DFT results

ordered GaTe0.5Se0.5 (P-6m2) (under uniaxial strain of +2.4% in the [11-20] direction, other dimensions fixed) was studied in PET-OMAD-S+D3(BJ) (machine-learned potential), where its min. optical phonon freq. at Γ (imag. as negative) equals 23.94 cm-1.